Calculated properties

- amorphous In-Zn mixed oxide with a molar In-to-Zn ratio of 1:3, O atom (bonded to 4 Zn; 3.80 Å from the defect) at an O vacancy holding one H (charge -1; as H on metal; the missing O was bonded to 1 In and 3 Zn; nearest metals Zn at 1.9 Å, Zn at 2.0 Å, Zn at 2.1 Å, In at 2.1 Å and Zn at 3.0 Å): HSE06 on r2SCAN geometries (remark: such values missed their lab check; a learned potential made the glass; it may ionize in a larger cell; metals trap two of the electrons, and in HSE06 such forms are almost never as stable as charge +1; the sign means little, as η is near 1) electric quadrupole coupling constant C_Q of the O-17 nucleus -2.43 MHz
- bare AlN(10-10), surface Al atom (bonded to 4 N, and to Ga of the adsorbate; 1.0 Å below the adsorbate-free surface's top heavy atom) beside reacted GaMe3 (split into CH3Ga (on Al and N) and 2 × CH3 (on Al)), coverage 1.08 per nm²: PBEsol ΔSCF on r2SCAN+rVV10 geometries (remark: its lab check passed, but had no case like this; other products may be lower) aluminum 2p3/2 core-electron binding energy shift (ΔCEBE) from the same level in the substrate 0.00 eV